crystal; space group; method; result
Na3La2UTe6; C2/m; r²SCAN+rVV10; "avg. Bader charge (Na) 0.86 e; avg. Bader charge (La) 1.74 e; avg. Bader charge (U) 1.72 e; avg. Bader charge (Te) -1.30 e"
MgV2Ru3; P4/mmm; r²SCAN; "avg. Bader charge (Mg) 1.57 e; avg. Bader charge (V) 1.17 e; avg. Bader charge (Ru) -1.30 e"
Zr5SbP2; I4/mcm; r²SCAN; "avg. Bader charge (Zr) 1.11 e; avg. Bader charge (Sb) -1.87 e; avg. Bader charge (P) -1.85 e"
K2Pu2O7; P21/m; r²SCAN+U; "avg. Bader charge (K) 0.88 e; avg. Bader charge (Pu) 2.72 e; avg. Bader charge (O) -1.03 e"
La2CuAl; P2_1/m; r²SCAN; "avg. Bader charge (La) 1.07 e; avg. Bader charge (Cu) -1.86 e; avg. Bader charge (Al) -0.27 e"
Na3Cr2ZrS6; C2/m; r²SCAN; "avg. Bader charge (Na) 0.86 e; avg. Bader charge (Cr) 1.36 e; avg. Bader charge (Zr) 2.20 e; avg. Bader charge (S) -1.25 e"
Tl2ZnBr3Cl; P2_1/m; r²SCAN+rVV10; "avg. Bader charge (Tl) 0.73 e; avg. Bader charge (Zn) 1.03 e; avg. Bader charge (Br) -0.60 e; avg. Bader charge (Cl) -0.69 e"
CaMn4S8; R-3m; r²SCAN; "avg. Bader charge (Ca) 1.46 e; avg. Bader charge (Mn) 1.34 e; avg. Bader charge (S) -0.85 e"
AgZn3InS5; P1; r²SCAN; "avg. Bader charge (Ag) 0.42 e; avg. Bader charge (Zn) 0.97 e; avg. Bader charge (In) 1.36 e; avg. Bader charge (S) -0.94 e"
Tl2ThBr4Cl2; C2/m; r²SCAN+rVV10; "avg. Bader charge (Tl) 0.75 e; avg. Bader charge (Th) 2.49 e; avg. Bader charge (Br) -0.65 e; avg. Bader charge (Cl) -0.70 e"
TiVPtZn; F-43m; r²SCAN; "avg. Bader charge (Ti) 1.35 e; avg. Bader charge (V) 0.71 e; avg. Bader charge (Pt) -2.06 e; avg. Bader charge (Zn) 0.01 e"
Li2MnNpO6; P1; r²SCAN+U; "avg. Bader charge (Li) 0.90 e; avg. Bader charge (Mn) 1.87 e; avg. Bader charge (Np) 2.95 e; avg. Bader charge (O) -1.11 e"
LaYMg2Ag4; R-3m; r²SCAN; "avg. Bader charge (La) 1.43 e; avg. Bader charge (Y) 1.63 e; avg. Bader charge (Mg) 1.40 e; avg. Bader charge (Ag) -1.47 e"
V2RhIr; Amm2; r²SCAN; "avg. Bader charge (V) 1.13 e; avg. Bader charge (Rh) -0.93 e; avg. Bader charge (Ir) -1.33 e"
EuMnI4; P2/m; r²SCAN+U+rVV10; "avg. Bader charge (Eu) 1.46 e; avg. Bader charge (Mn) 1.22 e; avg. Bader charge (I) -0.67 e"
La2Co3CuGe4; P-4m2; r²SCAN; "avg. Bader charge (La) 1.52 e; avg. Bader charge (Co) -0.18 e; avg. Bader charge (Cu) -0.18 e; avg. Bader charge (Ge) -0.58 e"
AcSiS3; P2_1/c; r²SCAN+rVV10; "avg. Bader charge (Ac) 2.14 e; avg. Bader charge (Si) 2.00 e; avg. Bader charge (S) -1.38 e"
Cs2MnSe2; Ibam; r²SCAN+rVV10; "avg. Bader charge (Cs) 0.77 e; avg. Bader charge (Mn) 1.04 e; avg. Bader charge (Se) -1.28 e"
Sc4RuRh; P4/mmm; r²SCAN; "avg. Bader charge (Sc) 1.24 e; avg. Bader charge (Ru) -2.51 e; avg. Bader charge (Rh) -2.45 e"
Ba2Eu2ZnPtO8; Pnma; r²SCAN; "avg. Bader charge (Ba) 1.58 e; avg. Bader charge (Eu) 2.02 e; avg. Bader charge (Zn) 1.32 e; avg. Bader charge (Pt) 1.50 e; avg. Bader charge (O) -1.25 e"
wilkmanite (Ni3Se4); C2/m; r²SCAN; "avg. Bader charge (Ni) 0.54 e; avg. Bader charge (Se) -0.41 e"
Pd8Au2Te; Immm; r²SCAN; "avg. Bader charge (Pd) -0.02 e; avg. Bader charge (Au) -0.21 e; avg. Bader charge (Te) 0.55 e"
Sc3Ni4Ge2Si2; Immm; r²SCAN; "avg. Bader charge (Sc) 1.58 e; avg. Bader charge (Ni) -0.53 e; avg. Bader charge (Ge) -1.12 e; avg. Bader charge (Si) -0.18 e"
Na4CoIr3S8; R-3m; r²SCAN; "avg. Bader charge (Na) 0.86 e; avg. Bader charge (Co) 0.83 e; avg. Bader charge (Ir) 0.58 e; avg. Bader charge (S) -0.75 e"
RbTaV2O8; Pnma; r²SCAN; "avg. Bader charge (Rb) 0.91 e; avg. Bader charge (Ta) 3.10 e; avg. Bader charge (V) 2.28 e; avg. Bader charge (O) -1.07 e"
BaCu3In2; Cmcm; r²SCAN; "avg. Bader charge (Ba) 1.25 e; avg. Bader charge (Cu) -0.43 e; avg. Bader charge (In) 0.02 e"
La2Ti3O9; P2_1; r²SCAN; "avg. Bader charge (La) 2.24 e; avg. Bader charge (Ti) 2.25 e; avg. Bader charge (O) -1.25 e"
La6RuZn2; Amm2; r²SCAN; "avg. Bader charge (La) 0.75 e; avg. Bader charge (Ru) -1.82 e; avg. Bader charge (Zn) -1.33 e"
Mg15Fe; P-6m2; r²SCAN; avg. Bader charge (Fe) -4.61 e
Yb2PtGe6; Amm2; r²SCAN; "avg. Bader charge (Yb) 1.45 e; avg. Bader charge (Pt) -1.29 e; avg. Bader charge (Ge) -0.27 e"
GeO; Imm2; r²SCAN+rVV10; "avg. Bader charge (Ge) 1.30 e; avg. Bader charge (O) -1.30 e"
Sr2Ir2Al; C2/c; r²SCAN; "avg. Bader charge (Sr) 1.30 e; avg. Bader charge (Ir) -2.10 e; avg. Bader charge (Al) 1.60 e"